First-principles data

Compound & Symmetry & Case & lab value & Method & Remark & Result \\
\hline
Sr2AgCu3P4 & C222 & Mn substituting for Cu (5-fold site), 1 in 9 & - & HSE06 & - & ΔE$_{sub}$ 1.1 eV \\
TmCrO4 & I41/amd & (110) surface, 5.0 Å film & - & PBEsol & - & average nearest-neighbour interatomic distance 1.758 Å; vertical distance between the film's topmost and bottommost nuclei 4.505 Å; smallest interatomic separation 1.643 Å \\
ZrNi$_5$Si & #123 & - & - & LDA & - & density of electronic states g(E) within roughly 0.4 eV on either side of the Fermi level 0.343 states/eV per atom \\
Ca$_3$InN$_3$ & #176 & (0001) surface, 12.5 Å film & - & HISS+SOC & - & electron affinity 2.6 eV \\
Heusler Co$_2$MnGa & #225 & - & ordered moment 3 μB (L21, for Mn) & BEEF-vdW & - & density of electronic states g(E) within roughly 0.4 eV on either side of the Fermi level 0.740 states/eV per atom; degree of spin polarisation around E$_F$ 47.78 %; maximum site-projected spin moment 2.740 μ_B \\
V$_4$ZnC$_2$S & #187 & neutral Zn on the C site, 32-atom cell & - & r²SCAN & - & mean radial displacement of the defect's first coordination shell (positive outward) 0.253 Å; maximum host-atom displacement 0.275 Å \\
VCrFe$_2$ & #216 & (1 1 0) surface, 4.0 Å film & - & r2SCAN+SOC & doubtful: it includes the strain energy of another functional's geometry & E$_{surf}$ 2.8 J m⁻² \\
copper metasilicate (CuSiO$_3$) & #51 & Sc replacing Cu, 12.5% Sc & - & rVV10 & not the ground state & net magnetic moment of the simulation cell (spin only) 6 μ_B; maximum site-projected spin moment 0.634 μ_B \\
LaAgOSe & #129 & (1 0 0) surface, 8.2 Å film & - & r2SCAN+D4 & - & electron affinity 2.4 eV \\
MoReS3Te & Pmn21 & sheet, 1 layer & - & HSE06+D3(BJ) & - & computed VBM–CBM gap 0.0 eV \\
Ag2ZnSiTe4 & I-4 & Bi substituting for Si, 1 in 5 & - & r2SCAN+D4 & - & computed width of the largest electronic gap close to E$_F$ 0.824 eV; computed gap between the highest occupied and lowest unoccupied levels 0.158 eV \\
Zn$_2$SnSiP$_4$ & #82 & Ge replacing Si, 1 in 5 & - & HSEsol & - & computed width of the largest electronic gap close to E$_F$ 1.887 eV; computed gap between the highest occupied and lowest unoccupied levels 1.887 eV \\
WCr & - & (001) film, about 12 Å thick, with Ta for the outermost W & - & PBEsol & - & average nearest-neighbour interatomic distance 2.563 Å; thickness d from the bottommost to the topmost atom 10.34 Å; d$_{NN}$ between a substituted site and the rest of the film 2.586 Å \\
In$_2$Sn$_2$O$_7$ & #12 & - & - & PBEsol & - & volume per atom 15 Å^3/atom \\
Ba$_2$MgGa$_7$ & #115 & Ag replacing Mg, 1 in 4 & - & LDA & - & density of electronic states g(E) within roughly 0.4 eV on either side of the Fermi level 0.319 states/eV per atom \\
InGaSeTe & #186 & sheet, 2 layers & - & r2SCAN+D3(BJ) & - & computed smallest direct gap 1.502 eV \\